Simulation summary

A sheet of TiPS3 [R-3] (2 layers) was studied in DFT-r2SCAN (remark: doubtful), where its DOS(EF) equals 0.247 states/eV per atom, its near-EF spin polarization equals -87.32 % and its largest on-site spin moment equals 0.765 μ_B.
Within PBE+D3(BJ), a 2D sheet of FeNbSe4 [Cm] (5 layers) (remark: doubtful) is found to have a DOS(EF) of 0.313 states/eV per atom.
Within DFT-PBE, the (100) surface of TiNbS4 [Cmmm] (12.5 Å film) is found to have a DOS(EF) of 0.575 states/eV per atom.
Within DFT-PBEsol, a (100)-oriented surface of Ti2NiSn [Ama2] (6.8 Å film) (remark: doubtful) is found to have a DOS(EF) of 1.262 states/eV per atom.
ZrTiSe4 [P2/m] was studied in PBE+D2, where its DOS(EF) equals 0.209 states/eV per atom.
Within rev-vdW-DF2, the (11-20) surface of ScNbC2 [R-3m] (8.0 Å film) (remark: doubtful) is found to have a DOS(EF) of 0.389 states/eV per atom.
Within DFT-PBEsol, a (001) thin film of TiAl2 (about 12 Å thick) is found to have a DOS(EF) of 0.384 states/eV per atom.
Within DFT-r2SCAN, the (111) surface of NiSi2 [Fm-3m] (6.2 Å film) is found to have a DOS(EF) of 0.524 states/eV per atom.
The (110) surface of Mn2GaAl [Pmmm] (6.5 Å film) was studied in DFT-PBE, where its DOS(EF) equals 0.723 states/eV per atom, its near-EF spin polarization equals -34.53 % and its largest on-site spin moment equals 2.919 μ_B.
A 2D sheet of 1T-PtSe2 [P-3m1] (4 layers) was studied in optB88-vdW, where its DOS(EF) equals 0.199 states/eV per atom.
A (010)-oriented surface of ZrTi2N3 [Immm] (8.8 Å film) was studied in DFT-PBEsol, where its DOS(EF) equals 0.477 states/eV per atom.
Within DFT-PBEsol, a (111)-oriented surface of Ti3Ag [Pm-3m] (4.7 Å film) (remark: doubtful) is found to have a DOS(EF) of 1.905 states/eV per atom.